Computed values

## one excess Ba atom in methyl-terminated silicate glass (SiCOH) having 2 methyl groups per 3 Si atoms, charge +1, mean over cells' lowest sites
DFT (r2SCAN) results
remark: the glass is a bond-switching model
Bader charge of Ba: 1.20 e
net spin moment: 1 μB

## an extra Ba atom in amorphous InGaZnO4, charge +2, mean over cells
DFT (r2SCAN) results
remark: a learned potential made the glass
Bader charge of Ba (at the start of migration): 1.60 e
net spin moment (at the start of migration): 0 μB
distance from Ba to its nearest atom (at the start of migration): 2.54 Å
strain energy of the glass (at the start of migration): 2.62 eV